## gaseous SiMeI2, name: diiodo(methyl)silicon
ωB97M-V//ωB97X-D3(BJ) results
Si 3p component of the MO emptied upon vertical ionization: 41 %
I 5p component of the MO emptied upon vertical ionization: 33 %
Si 3s component of the MO emptied upon vertical ionization: 16 %
C 2p component of the MO emptied upon vertical ionization: 4 %
hole-orbital RMS radius (vertical ionisation): 2.1 Å

## zinc-blende AlAs (space group F-43m), Ta on Al's site, neutral, 2 unpaired electrons, 1e20 defects/cm³
PBEsol (partly with r²SCAN force constants) + T-matrix and Boltzmann transport results
remark: the same calculation in r2SCAN missed its lab check; leaves out scattering by the defect's spin or reorientation
phonon thermal conductivity at 300 K with the defect's mass mismatch but unchanged force constants: 27.6 W m⁻¹ K⁻¹
phonon thermal conductivity at 300 K with defect-induced force-constant changes but no mass difference: 44.1 W m⁻¹ K⁻¹

## Ru at the Mo(110)/β-Si₃N₄(0001) coincidence interface, one impurity atom per 1.05 nm², near-coincidence match of 15:2 surface cells, in-plane rotation 19.5°, misfit accommodated by straining Si₃N₄ 3.6% and 1.5%
RPBE results
remark: not checked against measurements; an idealized interface, with no sites tried inside the Si3N4
solute binding energy at the most stable site relative to a substitutional site in bulk Mo, negative if bound: -1.27 eV

## PCl₃ on Ru(0001)-(1×1)-H with H in fcc hollow sites, non-dissociative adsorption, θ = 0.99 nm⁻²
r²SCAN+rVV10 results
energy cost of deforming the surface to its adsorbed geometry: 0.89 eV
adsorbate distortion energy: 0.01 eV
ΔE_int of the deformed adsorbate and slab: -1.70 eV
E_c^nl contribution to E_ads: -0.45 eV
ΔE_ZPE on adsorption: 0.04 eV
ω_max of the adsorbate (harmonic): 506 cm^-1

## amorphous Al2O3 with 7.2 OH per nm², reaction O-H* + Zr(NMe2)4 → O-Zr(NMe2)3* + HNMe2 (Zr(NMe2)4 = tetrakis(dimethylamido)zirconium), 1.11 nm² cell
rev-vdW-DF2//r²SCAN+rVV10 results
remark: not checked against measurements; one patch of a glass that a learned potential made; the slab has a lower form
ΔE_r for forming the adsorbed products from the non-interacting reactants: -2.56 eV
overall reaction energy, separated reactants to separated products: -2.32 eV
product desorption energy: 0.24 eV

## self-trapped-hole peroxide state (q = +2) in a-In-Ga-Zn-O with In:Ga:Zn = 2:1:2, on atoms within a few angstroms of one oxygen site at the valence band top, originally bonded to zinc at 1.98 Å and indium at 2.13 and 2.14 Å
r²SCAN results
remark: a learned potential made the glass; not checked against measurements, and a related check on crystals missed; one site in one model
E_CBM - E(+2/0): 0.90 eV
E(+2/0) - E_VBM: 0.40 eV

## bare Mo(110) versus bare amorphous HfO2, initial uptake of MoCl5 after the inhibitor (dimethylamino)trimethylsilane (100 Pa; a layer with a one-molecule gap in each cell wherever it stays, which leaves bare HfO2 with none), precursor at 10 Pa
transition-state theory on optB88-vdW//r²SCAN+rVV10 (no better than guessing on published processes) results
remark: r2SCAN+rVV10 missed its lab check on sticking probabilities; first steps on ideal surfaces, not a film's selectivity; one patch of a glass that a learned potential made; this approach missed its lab check on selectivity; uptake on Mo(110) may be too high; uptake on bare HfO2 may be too high
log10 of the uptake rate on Mo(110) over that on bare HfO2 (250 °C): 0.0
log10 of the uptake rate on Mo(110) over that on bare HfO2 (400 °C): 0.0
log10 of the uptake rate on Mo(110) over that on bare HfO2 (550 °C): 0.0

## amorphous multicomponent oxide with In, Ga and Zn cations in a mole ratio of 2:3:1, O atom (neighbours Ga at 1.83 Å (which has 4 O), Ga at 1.86 Å (5 O), Zn at 2.24 Å (4 O)), undefected host, quenched structure no. 2
r²SCAN results
remark: not checked against measurements; a learned potential made the glass
initial-state O 1s core-level binding energy shift relative to the O average in the defect-free film: -0.56 eV

## reaction CHCHCCHCH* → CHCHC* + C₂H₂* on Ni-terminated δ-Ni₂Si(100) (axes b < a < c)
RPBE//rev-vdW-DF2 results
activation energy from the adsorbed reactant: 1.55 eV

## BaCd (space group Pm-3m), r2SCAN-relaxed structure
LAK + Boltzmann transport with a constant relaxation time results
remark: the same calculation in r2SCAN missed its lab check on Hall coefficients for a constant mean free path
295 K ordinary Hall coeff. (low field, − for electrons, + for holes): -0.103 ×10⁻¹⁰ m³/C

## a-SiO₂ slab with 4.1 surface OH per nm², reaction O-[C5H13O2Si]* + RuCp2 → O-Ru(C5H5)* + [C5H13O2Si]C5H5 (RuCp2 = bis(cyclopentadienyl)ruthenium) at a full inhibitor layer of trimethoxy(propyl)silane (bound by Si(nPr)(OMe)3 + H* → SiC5H13O2* + CH4O; 2.8 per nm²), less one molecule per cell,, slab cell with a surface area of 1.45 nm²
rev-vdW-DF2//r²SCAN+rVV10 results
remark: not checked against measurements; a higher saddle may lie on the way; from a constrained structure, not a true saddle; one patch of a glass that a learned potential made; the slab has a lower form
transition-state level, with the zero of energy at the separated reactants: 3.17 eV
ΔE‡ (from the adsorbed state): 3.83 eV

## thermal ALD of Rh on Rh(111) using RhCl₃ and SiH₄, doses: 10 Pa for 2 s then 100 Pa for 10 s, with 5 s purges
a mean-field microkinetic model on RPBE//rev-vdW-DF2 (worse than guessing on published processes) results
remark: this model missed its lab check; some by-products' volatility is assumed
T_low of the atomic layer deposition window, scanned from 50 to 400 °C: 200 °C
T_max of the ALD window (temperature scan from 50 to 400 °C): 225 °C